[HSE06 hybrid DFT] ordered Mg0.5Cd2.5AsCl3 in P-3m1, trigonal: theoretical energy band gap = 2.7 eV
[r2SCAN+U+rVV10] NH4VO(PO4)·H2O in P2_1, monoclinic: theoretical energy band gap = 2.3 eV
[HSE06 hybrid DFT] potassium scandium bismuth sulfide (K2Sc2Bi2S) in I4/mmm, tetragonal: theoretical energy band gap = 0.0 eV
[HSE06 hybrid DFT] Lu2Cu2O2SeS in P4mm, tetragonal: theoretical energy band gap = 2.4 eV
[HSE06 hybrid DFT] RbCuTe in P-6m2: theoretical energy band gap = 1.5 eV
[HSE06 hybrid DFT] rubidium magnesium molybdenum chloride (RbMgMoCl6) in P312, trigonal: theoretical energy band gap = 3.7 eV
[r2SCAN meta-GGA] copper zinc palladium fluoride (CuZnPdF6) in P-31c, trigonal: theoretical energy band gap = 0.7 eV
[r2SCAN meta-GGA] gold silicide (Au4Si) in Im-3m, cubic: theoretical energy band gap = 0.0 eV
[HSE06 hybrid DFT] bismuth mercury indium sulfide (BiHgInS4) in Imma, orthorhombic: theoretical energy band gap = 1.0 eV
[HSE06 hybrid DFT] thallium calcium actinium selenide (TlCa2AcSe4) in P2/m, monoclinic: theoretical energy band gap = 1.2 eV
[HSE06 hybrid DFT] BaAgCuBr5 in C2/c: theoretical energy band gap = 0.3 eV
[r2SCAN+rVV10] NaICl3 in C2/m, monoclinic: theoretical energy band gap = 1.4 eV
[HSE06 hybrid DFT] lithium zirconium nitride (LiZr2N3) in Immm, orthorhombic: theoretical energy band gap = 1.6 eV
[HSE06 hybrid DFT] lithium gadolinium technetium oxide (Li4GdTcO6) in C2, monoclinic: theoretical energy band gap = 1.9 eV
[HSE06 hybrid DFT] BaVN3 in Cmcm: theoretical energy band gap = 0.3 eV
[HSE06 hybrid DFT] Na2NbBr6 in R-3: theoretical energy band gap = 1.4 eV
[HSE06 hybrid DFT] calcium silver fluoride (Ca2AgF6) in P-1, triclinic: theoretical energy band gap = 2.9 eV
[HSE06 hybrid DFT] BiNiB3O7 in Aem2, orthorhombic: theoretical energy band gap = 4.1 eV
[HSE06 hybrid DFT] CsZrBS4 in P21/m: theoretical energy band gap = 2.0 eV
[HSE06 hybrid DFT] Rb3Sr(BO3)2 in P-3m1, trigonal: theoretical energy band gap = 0.0 eV
[r2SCAN meta-GGA] LaCuP2 in P4/nmm: theoretical energy band gap = 0.0 eV
[r2SCAN+U+rVV10] BaHgMnCl4 in P21/m: theoretical energy band gap = 3.6 eV
[r2SCAN meta-GGA] copper cobalt sulfide (CuCoS4) in P2/m, monoclinic: theoretical energy band gap = 0.0 eV
[r2SCAN+rVV10] cesium copper chloride (Cs3CuCl4) in Pmn2_1, orthorhombic: theoretical energy band gap = 2.9 eV
[HSE06 hybrid DFT] K2Hg3Ge2Se8 in Aea2, orthorhombic: theoretical energy band gap = 1.6 eV
[HSE06 hybrid DFT] C21H15NS in P-1, triclinic: theoretical energy band gap = 2.9 eV
[HSE06 hybrid DFT] Sr2CaGeO in P4/mmm: theoretical energy band gap = 0.0 eV
[HSE06 hybrid DFT] Ba2Mn2As2O in C2/m, monoclinic: theoretical energy band gap = 1.6 eV
[HSE06 hybrid DFT] V-Cr-Ga compound VCrGa in C2/m, monoclinic: theoretical energy band gap = 0.0 eV
[HSE06 hybrid DFT] lithium hafnium selenide (Li2HfSe3) in C2/m, monoclinic: theoretical energy band gap = 2.0 eV
[r2SCAN+U+rVV10] Rb2CuICl3 in Aea2, orthorhombic: theoretical energy band gap = 1.2 eV
[HSE06 hybrid DFT] Fe2InO4 in C2/m: theoretical energy band gap = 0.8 eV